Simulation summary

Formula	Case	Theory	Remark	n-type Schottky barrier for P away from the electrode relative to P toward it [eV]
MFM capacitor at V = 0 (film: Pca21 Hf0.5Zr0.5O2 (001), both electrodes: W (110))	8 cation planes thick, ordered alloy, bcc W strained to fit the film, abrupt single-domain model, polarization counted from cubic fluorite, with 1/2 O removed for each outermost cation at its top interface, at the top electrode	LDA on r2SCAN+rVV10 geometries	the same calculation in r2SCAN+rVV10 missed its lab check; includes any change in the interface's bonding	0.50